Calculated properties

SOGGA run on RbSc5Te4Se4 in Cm (remark: doubtful: it includes the strain energy of another functional's geometry) finished: energy of mixing from RbSc5Te8 and RbSc5Se8 in the C2/m structure = 11.66 meV/atom
HSE run on RbSc5Te2Se6 in Cm (remark: doubtful: it includes the strain energy of another functional's geometry) finished: energy of mixing from RbSc5Te8 and RbSc5Se8 in the C2/m structure = 14.86 meV/atom